[PBEsol on HSE06 geometries] wurtzite GaN [P6_3mc], pair made of an In-for-Ga substitution and a Mn-for-Ga substitution, charge +1, spin 3/2, about C1 symmetry, nucleus: Ga with 4 N at 1.93 to 1.97 Å, 3.21 Å from the atom with the most spin: e²qQ/h for ⁶⁹Ga = 11.5 MHz, Voronoi spin population of the atom = 0.015 electrons
[ωB97M-V/SMD//B3LYP-D4] aqueous-phase scission of the silicon–oxygen bond in SiF3-OSiH3 (a molecular model for SiO2) by H2O2 (whose oxygen–oxygen bond stays intact), plus 3 explicit H2O, etchant conc. 1 M, proceeding associatively (remark: this method missed its lab check): Gibbs free energy of association of the separated reactants into the reactant complex at 25 °C = 28.7 kJ/mol, free energy of the Si–O bond-forming transition state TS1 relative to the isolated reactants at 25 °C = 35.8 kJ/mol, G_rel of the 1st intermediate (adduct, T = 25 °C, referenced to separated reactants) = 18.7 kJ/mol, ΔG(separated reactants → TS2) at 25 °C (H transfer) = 33.0 kJ/mol, Gibbs energy ΔG of the 2nd intermediate (addition complex) relative to the infinitely separated reactants at 25 °C = 21.7 kJ/mol, free energy of the third transition state (Si–O bond forming, hydrogen transfer) with respect to the isolated reactants at 25 °C = 52.8 kJ/mol